DFT-HSE06 predicts that oxygen interstitial near the heterointerface of an amorphous Al2O3 film on amorphous SiO2 (5.6 Å into the amorphous SiO2 from interface 1, bonded to 1 O + 1 Si at charge +1, bonded to 2 Si at charge -2, Fermi level at the VBM of amorphous Al2O3, against O2 molecules) (remark: one site in one model; not checked against measurements) has a formation energy (charge -2) of 7.24 eV.
optB88-vdW//rev-vdW-DF2 predicts that Al(CH3)2* on Al-terminated Ni2Al3(10-11) (remark: the same calculation in rev-vdW-DF2 missed its lab check) has a formation energy (against Al(s), CH4(g) and H2(g)) of 0.30 eV.
optB88-vdW//rev-vdW-DF2 gives NH2N adsorbed on Rh(100) (remark: the same calculation in rev-vdW-DF2 missed its lab check) a formation energy (against NH3(g) and H2(g)) of 0.88 eV.
r²SCAN+rVV10//rev-vdW-DF2 gives SiH2Cl adsorbed on Si-terminated tetragonal WSi2(112) precovered with 14.5 F per nm² (1.24 nm² cell) (remark: the same calculation in rev-vdW-DF2 missed its lab check on clean surfaces; the surface itself rearranges; the layer rearranges into a lower form than its reference; the layer has a lower arrangement that the search missed; may include a further rebuilding of the surface) a formation energy (against SiH4(g), HCl(g) and H2(g)) of -0.56 eV and a change in adsorption energy from the clean surface (positive if weaker) of 1.24 eV.
HISS predicts that one F atom replacing one O atom in amorphous In-Ga-Zn oxide (In:Ga:Zn atomic ratio 1:1:2) (O site, d(O–Ga) = 1.84, 1.88 Å and d(O–Zn) = 1.97 Å in the pristine structure, EF = E_CBM, chemical potentials from ½F2 and ½O2) (remark: a learned potential made the glass; not checked against measurements; one site in one model; includes a lasting rearrangement of the glass) has a formation energy (charge +1) of -0.40 eV.
DFT-r2SCAN gives hydrogen interstitial near the heterointerface of an amorphous La2O3 film on amorphous SiO2 (z = 4.2 Å into a-SiO2 (z = 0 at interface 1), nearest bonded atoms 1 O at q = +1 and 1 Si at q = -1, εF = ε_VBM of a-La2O3, μ set by molecular H2) (remark: one site in one model; not checked against measurements) a formation energy (charge 0) of 2.28 eV.
HISS predicts that interstitial H near the interface of Al2SiO5 on GaN(0001) (1.8 Å into the amorphous Al2SiO5 from interface 1, the Ga face, (0001), of GaN against Al2SiO5, bonded to 1 O at charge +1, bonded to 1 Si at charge -1, Fermi level at the VBM of GaN, against H2 molecules) (remark: one site in one model; includes a wider rearrangement of the stack; not converged with the cell's size; not checked against measurements) has a formation energy (charge -1) of 3.47 eV.
optB88-vdW//rev-vdW-DF2 gives Hf(HCl)Cp(NH)Cl2 adsorbed on Hf/N-terminated HfN(100) (remark: the same calculation in rev-vdW-DF2 missed its lab check; an adsorbate's ring lies on the surface, and has nearly left its metal; some starts fell apart, so it may be short-lived) a formation energy (against Hf(s), CH4(g), HCl(g), NH3(g) and H2(g)) of -3.14 eV.
DFT-HSE06 predicts that interstitial H near the HfO2/Ga-terminated GaAs(001) interface (2.5 Å into the GaAs from interface 2, the lower cation-terminated (001) face of GaAs against HfO2, bonded to 1 As at charge +1, bonded to 1 Ga at charge -1, Fermi level at the VBM of GaAs, against H2 molecules) (remark: one site in one model; its depth differs with its charge; not checked against measurements) has a formation energy (charge -1) of 2.33 eV.
r²SCAN+rVV10//rev-vdW-DF2 gives Ir(cyclo[CH2CH2CHCHCH2CHCHCH])(EtC5H4) on Ir(100) (remark: the same calculation in rev-vdW-DF2 missed its lab check; an adsorbate's ring lies on the surface, and has nearly left its metal) a formation energy (against Ir(s), CH4(g) and H2(g)) of 12.31 eV.
RPBE//rev-vdW-DF2 gives SiH2I adsorbed on the Ru/Si-terminated (110) facet of RuSi with CsCl-type structure at an Si precoverage of 14.4 per nm² (slab cell with a surface area of 0.97 nm²) (remark: the same calculation in rev-vdW-DF2 missed its lab check on clean surfaces; the surface itself rearranges) a formation energy (against SiH4(g), HI(g) and H2(g)) of -0.69 eV and a change in adsorption energy from the clean surface (positive if weaker) of 0.73 eV.
DFT-r2SCAN predicts that interstitial H near the SiO2/GaN(1-100) interface (2.1 Å into the amorphous SiO2 from interface 1, bonded to 1 O at charge +1, bonded to 1 Ga at charge -1, Fermi level at the VBM of GaN, against H2 molecules) (remark: one site in one model; the H stays a proton, with its electrons on the stack's own atoms; not checked against measurements) has a formation energy (charge 0) of 1.13 eV.
DFT-r2SCAN gives O_i in the interfacial region of HfO2 on Si(001) (0.7 Å into the Si from interface 1, the upper (001) face of Si against HfO2, bonded to 2 Si at charge 0, bonded to 1 Hf + 2 Si at charge -2, Fermi level at the VBM of Si, against O2 molecules) (remark: one site in one model; not converged with the cell's size; not checked against measurements) a formation energy (charge -1) of -2.09 eV.
DFT-HSE06 predicts that V_O near the Al2O3/In0.5Ga0.5As(001) interface (As-terminated In0.5Ga0.5As) (3.6 Å into the amorphous Al2O3 from interface 2, the lower As-terminated (001) face of In0.5Ga0.5As against Al2O3, at a site bonded to 3 Al, Fermi level at the VBM of In0.5Ga0.5As, against O2 molecules) (remark: one site in one model; includes a wider rearrangement of the stack; not converged with the cell's size; not checked against measurements) has a formation energy (charge 0) of 6.46 eV.
DFT-r2SCAN predicts that a missing Si atom close to the HfSiO4/Si(001) heterointerface (0.4 Å into the Si from interface 1, the upper (001) face of Si against HfSiO4, at a site bonded to 2 O + 2 Si, Fermi level at the VBM of Si, against Si) (remark: one site in one model; includes a wider rearrangement of the stack; not converged with the cell's size; not checked against measurements) has a formation energy (charge 0) of 2.30 eV, a formation energy (charge -1) of 3.45 eV and a formation energy (charge -2) of 4.08 eV.
RPBE//rev-vdW-DF2 predicts that Zr(CH3C(CH2)CH3)CpCl2 adsorbed on Al-terminated D023-ZrAl3(110) (remark: the same calculation in rev-vdW-DF2 missed its lab check; a bond is so stretched that an adsorbate may be little more than its pieces; some starts fell apart, so it may be short-lived) has a formation energy (against Zr(s), CH4(g), HCl(g) and H2(g)) of 6.89 eV.
rev-vdW-DF2 gives SiH3SiH2 adsorbed on Si-terminated tetragonal MoSi2(112) precovered with 5.6 I per nm² (1.24 nm² cell) (remark: this method missed its lab check on clean surfaces; the surface itself rearranges; the layer rearranges into a higher form than its reference, and a lower one may exist; the search may have missed a lower arrangement of the layer) a formation energy (against SiH4(g) and H2(g)) of -0.09 eV and a change in adsorption energy from the clean surface (positive if weaker) of 0.82 eV.
rev-vdW-DF2 gives CHC/NbSi2(10-12) (Si-terminated, Si precoverage 11.7 nm⁻²) (slab cell with a surface area of 1.53 nm²) (remark: this method missed its lab check on clean surfaces; the surface itself rearranges; the layer has a lower arrangement that the search missed) a formation energy (against CH4(g) and H2(g)) of 3.01 eV and a change in adsorption energy from the clean surface (positive if weaker) of 0.90 eV.
DFT-HSE06 predicts that Si interstitial defect near the interface between SiO2 and the underlying Si3N4 (1.8 Å into the amorphous SiO2 from interface 1, bonded to 1 N + 2 O + 1 Si at charge +2, bonded to 2 O + 2 Si at charge 0, Fermi level at the VBM of amorphous Si3N4, against Si) (remark: one site in one model; not checked against measurements) has a formation energy (charge +1) of 0.67 eV.
r²SCAN+rVV10//rev-vdW-DF2 predicts that Ti(C6H6) on the Si/Ti-terminated C54 TiSi2(131) surface (a < b < c setting) (remark: the same calculation in rev-vdW-DF2 missed its lab check) has a formation energy (against Ti(s), CH4(g) and H2(g)) of 4.97 eV.
HSE06 (relaxed in HSE06) gives interstitial H in amorphous In-Sn-Zn-O with an In:Sn:Zn atomic ratio of 4:1:1 (mean over sites, EF = E_CBM, vs. ½H2) (remark: a learned potential made the glass; not checked against measurements) a formation energy (charge +1) of -1.13 eV and a formation energy (charge -1, counting only the hydride at -1) of 1.52 eV.
DFT-HSE06 predicts that H interstitial near the interface of SiO2 on both c-plane faces of 4H-SiC (model no. 3) (1.4 Å into the amorphous SiO2 from interface 1, the Si face, (0001), of 4H-SiC against SiO2, bonded to 1 C at charge +1, bonded to 1 C at charge -1, Fermi level at the VBM of 4H-SiC, against H2 molecules) (remark: one site in one model; not checked against measurements) has a formation energy (charge -1) of 2.52 eV.
DFT-HSE06 gives an In vacancy in the interfacial region of pseudomorphic In0.5Ga0.5As on InP(001) (3.7 Å into the InP from interface 1, at a site bonded to 4 P, Fermi level at the VBM of In0.5Ga0.5As, against tetragonal In) (remark: one site in one model; the defect moves or rebonds away from this site; a hybrid's energy for a metal is a doubtful reference; not checked against measurements) a formation energy (charge +1) of 3.07 eV and a formation energy (charge 0) of 3.78 eV.
optB88-vdW//rev-vdW-DF2 predicts that the CHCHCC adsorbate on the Al/Ru-terminated RuAl(110) facet (remark: the same calculation in rev-vdW-DF2 missed its lab check) has a formation energy (against CH4(g) and H2(g)) of 4.64 eV.